formula, case, functional, remark, "classical barrier to electron trapping by the defect in charge state +1, from configuration-coordinate curves [eV]", "classical activation energy for hole capture at charge 0, from the CC diagram [eV]"
elemental silicon-I, "complex formed by a Se substitutional and a Pt substitutional (Se_{Si}–Pt_{Si}), spin-polarized, total moment 1 μB at charge state +1 and 2 μB at charge state 0", HSE06 hybrid DFT, "the spin is unsure; from an extrapolated curve; such barriers missed their lab check, and real ones can be far lower", 0.21, 0.62